Formula  System  Functional  Result
gaseous InEt(hmds)⁻  singlet, anion of: (bis(trimethylsilyl)amido)(ethyl)indium  ωB97X-D3(BJ)  Hirshfeld charge on the In atom 0.05 e; Hirshfeld charge on the ethyl ligand -0.38 e; Hirshfeld charge on the bis(trimethylsilyl)amido ligand -0.66 e
gaseous InMe(CF3)  name: methyl(trifluoromethyl)indium  ωB97X-D3(BJ)  Hirshfeld charge on the In atom 0.44 e; Hirshfeld charge on the methyl ligand -0.15 e; Hirshfeld charge on the trifluoromethyl ligand -0.29 e; Hirshfeld spin population on the In atom 0.68; Hirshfeld spin population on the methyl ligand 0.18; Hirshfeld spin population on the trifluoromethyl ligand 0.14
gaseous InCl(OMe)⁻  singlet, anion of: chloro(methoxo)indium  ωB97X-D3(BJ)  Hirshfeld charge on the In atom 0.04 e; Hirshfeld charge on the Cl atom -0.51 e; Hirshfeld charge on the methoxo ligand -0.53 e
gaseous InEtCl2⁻  doublet, anion of: dichloro(ethyl)indium  ωB97X-D3(BJ)  Hirshfeld charge on the In atom 0.20 e; Hirshfeld charge on the ethyl ligand -0.30 e; Hirshfeld charge on each Cl atom -0.45 e; Hirshfeld spin population on the In atom 0.68; Hirshfeld spin population on the ethyl ligand 0.19; Hirshfeld spin population on each Cl atom 0.07
gaseous InCl2(dmp)⁻  doublet, anion of: dichloro(3-dimethylaminopropyl)indium  ωB97X-D3(BJ)  Hirshfeld charge on the In atom 0.23 e; least positive Hirshfeld charge on one Cl atom -0.48 e; most positive Hirshfeld charge on one Cl atom -0.43 e; Hirshfeld charge on the 3-dimethylaminopropyl ligand -0.32 e; Hirshfeld spin population on the In atom 0.65; lowest Hirshfeld spin population on one Cl atom 0.06
gaseous InCl3(PMe3)⁺  doublet, in loosely held pieces, cation of: trichloro(trimethylphosphine)indium  ωB97X-D3(BJ)  Hirshfeld charge on the In atom 0.70 e; least positive Hirshfeld charge on one Cl atom -0.19 e; most positive Hirshfeld charge on one Cl atom -0.15 e; Hirshfeld spin population on the In atom 0.01; lowest Hirshfeld spin population on one Cl atom 0.00; highest Hirshfeld spin population on one Cl atom 0.04
gaseous InMe2(StBu)⁻  doublet, anion of: (tert-butanethiolato)dimethylindium  ωB97X-D3(BJ)  Hirshfeld charge on the In atom 0.14 e; Hirshfeld charge on each methyl ligand -0.33 e; Hirshfeld charge on the tert-butanethiolato ligand -0.47 e; Hirshfeld spin population on the In atom 0.69; lowest Hirshfeld spin population on one methyl ligand 0.10; highest Hirshfeld spin population on one methyl ligand 0.11
gaseous InH(NEt2)  name: (diethylamido)hydridoindium  ωB97X-D3(BJ)  Hirshfeld charge on the In atom 0.34 e; Hirshfeld charge on the lone H on the central In -0.14 e; Hirshfeld charge on the diethylamido ligand -0.20 e; Hirshfeld spin population on the In atom 0.72; Hirshfeld spin population on the lone H on the central In 0.16; Hirshfeld spin population on the diethylamido ligand 0.12
gaseous InFCl  name: chlorofluoroindium  ωB97X-D3(BJ)  Hirshfeld charge on the In atom 0.61 e; Hirshfeld charge on the F atom -0.36 e; Hirshfeld charge on the Cl atom -0.25 e; Hirshfeld spin population on the In atom 0.71; Hirshfeld spin population on the F atom 0.11; Hirshfeld spin population on the Cl atom 0.18
gaseous InH(OMe)  name: hydrido(methoxo)indium  ωB97X-D3(BJ)  Hirshfeld charge on the In atom 0.44 e; Hirshfeld charge on the lone H on the central In -0.12 e; Hirshfeld charge on the methoxo ligand -0.32 e; Hirshfeld spin population on the In atom 0.69; Hirshfeld spin population on the lone H on the central In 0.18; Hirshfeld spin population on the methoxo ligand 0.13
gaseous InCl(OH2)⁺  doublet, cation of: aquachloroindium  ωB97X-D3(BJ)  Hirshfeld charge on the In atom 0.83 e; Hirshfeld charge on the Cl atom -0.11 e; Hirshfeld charge on the aqua ligand 0.28 e; Hirshfeld spin population on the In atom 0.73; Hirshfeld spin population on the Cl atom 0.22; Hirshfeld spin population on the aqua ligand 0.05
gaseous InEt2Cl⁻  doublet, anion of: chlorodiethylindium  ωB97X-D3(BJ)  Hirshfeld charge on the In atom 0.16 e; Hirshfeld charge on each ethyl ligand -0.35 e; Hirshfeld charge on the Cl atom -0.47 e; Hirshfeld spin population on the In atom 0.71; Hirshfeld spin population on each ethyl ligand 0.12; Hirshfeld spin population on the Cl atom 0.04
gaseous InCl3(AsH3)⁻  doublet, in loosely held pieces, anion of: (arsine)trichloroindium  ωB97X-D3(BJ)  Hirshfeld charge on the In atom 0.26 e; Hirshfeld charge on each Cl atom -0.40 e; Hirshfeld spin population on the In atom 0.66; Hirshfeld spin population on each Cl atom 0.10
gaseous InH2(OSiMe3)  name: dihydrido(trimethylsiloxo)indium  ωB97X-D3(BJ)  Hirshfeld charge on the In atom 0.60 e; Hirshfeld charge on each lone H on the central In -0.12 e; Hirshfeld charge on the trimethylsiloxo ligand -0.34 e
gaseous InMe(NEt2)  name: (diethylamido)(methyl)indium  ωB97X-D3(BJ)  Hirshfeld charge on the In atom 0.38 e; Hirshfeld charge on the methyl ligand -0.16 e; Hirshfeld charge on the diethylamido ligand -0.22 e; Hirshfeld spin population on the In atom 0.69; Hirshfeld spin population on the methyl ligand 0.20; Hirshfeld spin population on the diethylamido ligand 0.11
gaseous In(O2CH)⁻  doublet, anion of: (formato)indium  ωB97X-D3(BJ)  Hirshfeld charge on the In atom -0.36 e; Hirshfeld charge on the formato ligand -0.64 e; Hirshfeld spin population on the In atom 0.94; Hirshfeld spin population on the formato ligand 0.06
gaseous InMe(AsH3)  name: (arsine)(methyl)indium  ωB97X-D3(BJ)  Hirshfeld charge on the In atom 0.19 e; Hirshfeld charge on the methyl ligand -0.30 e; Hirshfeld charge on the arsine ligand 0.11 e
gaseous InH(NMe2)2⁺  doublet, cation of: bis(dimethylamido)hydridoindium  ωB97X-D3(BJ)  Hirshfeld charge on the In atom 0.71 e; Hirshfeld charge on the lone H on the central In -0.06 e; least positive Hirshfeld charge on one dimethylamido ligand -0.05 e; most positive Hirshfeld charge on one dimethylamido ligand 0.40 e; Hirshfeld spin population on the In atom 0.01; Hirshfeld spin population on the lone H on the central In 0.00
gaseous InCp⁺  doublet, cation of: (cyclopentadienyl)indium  ωB97X-D3(BJ)  Hirshfeld charge on the In atom 0.66 e; Hirshfeld charge on the cyclopentadienyl ligand 0.34 e; Hirshfeld spin population on the In atom 0.06; Hirshfeld spin population on the cyclopentadienyl ligand 0.94
gaseous InHI2⁻  doublet, anion of: hydridodiiodoindium  ωB97X-D3(BJ)  Hirshfeld charge on the In atom 0.04 e; Hirshfeld charge on the H atom -0.19 e; Hirshfeld charge on each I atom -0.43 e; Hirshfeld spin population on the In atom 0.67; Hirshfeld spin population on the H atom 0.12; Hirshfeld spin population on each I atom 0.11